Simulation summary

Cd2Pb2Se2TeS [Pc], SL with (m, n) = (2, 2) by r2SCAN => average distance from Te to its 6 nearest neighbors 3.130 Å, average distance from S to its 6 nearest neighbors 2.915 Å